{"formula": "Zr5Si3 on Si(111), with segregated Sc", "xc": "r2SCAN with HSE06 band edges", "remark": "this method failed its lab check", "electron barrier height [eV]": 0.37, "hole barrier height [eV]": 0.75}
{"formula": "W(110) (Im-3m)/Ge2ON2(110) (Cmc21) stack", "xc": "r2SCAN+rVV10 with HSE06 band edges", "remark": "this method failed a lab check: a barrier's change between two metals on one substrate", "electron barrier height [eV]": 1.44, "hole barrier height [eV]": 3.02}
{"formula": "TaN(10-10) (P-6m2)/Cu3TaTe4(100) (P-43m) stack", "xc": "r2SCAN+rVV10 with HSE06 band edges", "remark": "this method failed a lab check: a barrier's change between two metals on one substrate", "electron barrier height [eV]": 1.39, "hole barrier height [eV]": 0.24}
{"formula": "YCo5(0001) (P6/mmm)/SiO2(101) (I-42d) stack", "xc": "r2SCAN+rVV10 with HSE06 band edges", "remark": "this method failed a lab check: a barrier's change between two metals on one substrate", "electron barrier height [eV]": 2.32, "hole barrier height [eV]": 5.51}
{"formula": "Tl(0001)/1L antimonene", "xc": "r2SCAN+rVV10 with HSE06 band edges", "remark": "this method failed a lab check: a barrier's change between two contacts, against spectra", "electron barrier height [eV]": 0.535, "hole barrier height [eV]": 0.935}
{"formula": "Si(001) covered by Zr3Si2, with Pd segregated at the interface", "xc": "r2SCAN with HSE06 band edges", "remark": "this method failed its lab check", "electron barrier height [eV]": 0.20, "hole barrier height [eV]": 0.92}
{"formula": "AlN(000-1) covered by YPt2", "xc": "r2SCAN with HSE06 band edges", "remark": "this method failed its lab check", "electron barrier height [eV]": 1.74, "hole barrier height [eV]": 3.87}
{"formula": "LaPt2(110) (Fd-3m)/P(010) (Cmce) stack", "xc": "r2SCAN+rVV10 with HSE06 band edges", "remark": "this method failed a lab check: a barrier's change between two metals on one substrate", "electron barrier height [eV]": 0.06, "hole barrier height [eV]": 0.34}